Computed values

| compound | symmetry | system | theory | remark | result |
|---|---|---|---|---|---|
| OPb | - | two-dimensional crystal, in-plane strain: +1.5%, biaxial | LDA | - | mean electron effective mass 0.38 electron masses |
| O2Ti | C2221, No. 20 | - | LDA | - | lowest optical phonon at the zone centre (negative if imaginary) 36.14 cm⁻¹ |
| GeSi2Sn | P3m1, No. 156 | +2.4% isotropic strain within the (11-20) plane | PBEsol | - | density of states within about 0.2 eV of the Fermi level 0.223 states/eV per atom; energy relative to the unstrained cell 9.727 meV/atom; mean in-plane stress, positive in tension 2.850 GPa |
| FeMnO6Ti2 | R3, No. 146 | - | PBEsol | not the ground state | density of states within about 0.2 eV of the Fermi level 0.604 states/eV per atom; spin polarisation near the Fermi level -62.52 %; largest spin moment on one atom 4.264 μB |